Formula  Space group  System  Functional  Remark  Result
Sr3Al2As4  C2/c  at 1.5 GPa  PBEsol  -  V/N 25.5 Å3/atom
Hf3TiIn  Imm2  -  PBEsol  -  V/N 20.5 Å3/atom
FeRhCoSi  F-43m  uniaxial [001] strain of -1%  PBEsol  without LO-TO splitting  top zone-centre optical mode 292 cm⁻¹
YAlPAs  P3m1  -  HSE06  -  calculated bandgap energy 1.88 eV
NiSn4  I4/mmm  ε_biax = +2.4% in the (001) plane  PBEsol  -  V/N 24.1 Å3/atom
AuMgBi  P3m1  -  PET-OMat-S (machine-learned potential)  without LO-TO splitting  top zone-centre optical mode 216 cm⁻¹
Sr2GaBiO6  C2/m  -  r2SCAN+D3(BJ)  doubtful  ε_∞ (isotropic average) 5.102; long-wavelength refractive index n_∞ averaged over polarisation directions 2.259
Ru2Rh  C2/c  -  HSE06  -  V/N 13.3 Å3/atom